DFT results

- Sc₇TiP₈ in Fm3̄m, #225: r²SCAN ΔHf -1.63 eV per atom
- Cs₄NdH₂S₂ in P3̄m1, #164: r2SCAN+U+rVV10 ΔHf -1.04 eV per atom
- KMgSn in P4/nmm, #129, spin polarization neglected: r2SCAN+rVV10 ΔHf -0.26 eV per atom
- MnCo₃Al₄ in R3̄m, #166: r²SCAN ΔHf -0.43 eV per atom